First-principles data

Crystal & Space group & Case & Theory & Result \\
\hline
tetragonal GaScTeO6 & No. 102 & temperature: 300 & HSE06 & largest eigenvalue of the κ_l tensor at room temperature (HSE06 + BTE) 14.91 W/m-K; mean lattice contribution to the thermal conductivity at room temperature with all elements monoisotopic (Boltzmann equation, HSE06) 14.41 W/m-K; four-phonon scattering fraction for heat-carrying phonons at room temperature (BTE, HSE06) 3.3 %; phonon MFP at 50% of cumulative κ_L at room temperature from the HSE06 Boltzmann transport equation 57.0 nm; κ_ph(300 K) along a from HSE06 Boltzmann transport calculations 13.88 W/m-K; lattice thermal conductivity κ_b at room temperature from HSE06 BTE calculations 13.88 W/m-K \\
orthorhombic BSF & No. 58 & - & HSE06+D3 & volume 13 Å^3/atom \\
2H-niobium diselenide & - & - & r²SCAN+rVV10 & E_f -1.0 eV per atom \\
(001)-oriented tetragonal NiCd2O4 surface & No. 91 & nonmagnetic calculation & r²SCAN+U & ionisation energy 5.4 eV \\